Simulation summary

m-HfO2, Mn_Hf, charge -2, spin 5/2, about C1 symmetry, nucleus: O with 3 Hf at 2.09 to 2.15 Å and 1 Mn at 2.44 Å, 2.44 Å from the atom with the most spin / r2SCAN on HSE06 geometries / nuclear quadrupole coupling constant of ¹⁷O: 1.51 MHz / integrated spin magnetization in the atom's Voronoi volume: 0.033 electrons
alpha-quartz SiO2 in No. 154, (C_O–B_Si) defect complex, charge -1, spin 1, about C1 symmetry, nucleus: O with 1 B at 1.47 Å and 1 Si at 1.57 Å, 2.5 Å from the atom with the most spin / r2SCAN on HSE06 geometries / nuclear quadrupole coupling constant of ¹⁷O: -5.68 MHz / integrated spin magnetization in the atom's Voronoi volume: 0.031 electrons
corundum (Al2O3), N_i, charge 0, spin 1/2, about C1 symmetry, nucleus: O with 4 Al at 1.83 to 2.08 Å, 2.35 Å from the atom with the most spin / DD-PBE0 on HSE06 geometries (remark: the sign means little, as η is near 1) / nuclear quadrupole coupling constant of ¹⁷O: -2.21 MHz